Calculated properties

compound & space group & case & theory & remark & result \\
\hline
Ta2N & P-31m & O trapped at a vacancy of N, the lowest of the inequivalent N sites, O next to 6 Ta & DFT-r2SCAN & - & partial charge on oxygen from Bader analysis -1.42 e; volume of the O atom's Bader basin 8.8 Å³ \\
a-SiO$_2$ surface with OH coverage of 4.1 nm⁻² & - & etch step (*O)2Si(OH)2 + H2O(g) → (*O)Si(OH)3 + *OH (H2O breaking the Si-O back bond; once the site has reacted with 1 H2O), at the Si that starts bonded to O at 1.62, O at 1.63, O at 1.63 and O at 1.64 Å, whose 1.63 Å bond breaks, 1.45 nm² cell & rev-vdW-DF2//r2SCAN+rVV10 & not checked against measurements; one patch of a glass that a learned potential made; one site of one small amorphous model; the surface is metastable, as it has a lower form & adsorption energy E$_{ads}$ before reaction (negative = exothermic) -0.74 eV; reaction energy from separated reactants to product -0.41 eV; E(product) − E(separated reactants) at the best site found -0.55 eV \\
gas-phase dissociative ionization e⁻ + Ir(allyl)(CO) → Ir(CO) + allyl⁺ + 2 e⁻ & - & - & r2SCAN-D4//ωB97X-D3(BJ) & not checked against measurements & thermodynamic threshold energy at 0 K 11.18 eV \\
RuAl & Pm-3m & free-standing 1.94 nm thick (100) film, 13 atomic layers, both faces Al-terminated, 300 K, current along [010] & PBEsol + non-self-consistent spin-orbit coupling on rescaled r2SCAN geometries & not checked against measurements & ballistic conductance per unit width G/W 25.1 G₀/nm; specific ballistic conductance G$_b$/A 1.00 ×10¹⁵ S/m²; ballistic conductance per unit area relative to bulk 0.794; conductivity ratio σ/σ$_{bulk}$ assuming equal, constant relaxation times 0.747 \\